First-principles data

r2SCAN meta-GGA run on YTiZn2 (space group P4/mmm, #123) (remark: metallic, and in good metals electrons carry most of the heat) finished: bulk modulus divided by modulus of rigidity = 1.76, v_l = 4.97 km s⁻¹, shear-wave speed c_s = 2.83 km s⁻¹, average speed of sound = 3.14 km s⁻¹, T_D = 352 K, minimum phonon thermal conductivity = 0.84 W/(m K)
r²SCAN+rVV10 run on HgH (space group Fddd) finished: calculated E_gap with SO coupling = 0.00 eV
r2SCAN meta-GGA run on Ca2MgGeN (space group P4/mmm, #123) finished: partial DOS of Ca 3d states at E_F per eV and Ca atom = 0.21, partial DOS of Ge 4s states at E_F per eV and Ge atom = 0.009, partial DOS of Ge 4p states at E_F per eV and Ge atom = 1.03, partial DOS of N 2p states at E_F per eV and N atom = 0.26
r2SCAN meta-GGA run on Ba2Zn3InAl4 (space group P-4m2, #115) finished: average Bader volume of Ba = 26.7 Å³, average Bader volume of Zn = 24.2 Å³, average Bader volume of In = 29.2 Å³, average Bader volume of Al = 19.5 Å³